First-principles data

formula & case & method & remark & result \\
\hline
freestanding (010)-oriented Hf$_{0.5}$Zr$_{0.5}$O$_2$ thin film 6 cation layers thick, cut from the ferroelectric orthorhombic Pca2_1 phase & polar axis c, Hf and Zr in alternate planes, 2×1 cell, bare, doped with 1 Ti for Hf per 53 Å² cell, dopants in the second cation layer & one-shot HSE06 on r2SCAN+rVV10 orbitals and geometries & not checked against measurements; the k-mesh can miss a band edge & IE (dopant-side face) 8.67 eV; ionization potential on the side away from the dopants 8.85 eV; depth of the conduction band minimum below the vacuum level of the face near the dopants 3.60 eV; electron affinity of the far surface 3.78 eV; calculated band gap (counting any surface states) 5.07 eV \\
4H-SiC & iridium replacing silicon, 4H polytype, charge -2, spin 3/2, on the hexagonal site of Si, about C3v symmetry, nucleus: C with 3 Si at 1.82 to 1.83 Å and 1 Ir at 2.08 Å, 2.08 Å from the atom with the most spin & PBEsol on HSE06 geometries & - & isotropic ¹³C hyperfine coupling constant 4.08 MHz; anisotropic ¹³C HFC A$_{aniso}$ (A∥ = A$_{iso}$ + 2A_aniso) 2.93 MHz; ∫(ρ↑ − ρ↓) dV over the atom's Voronoi cell 0.161 electrons \\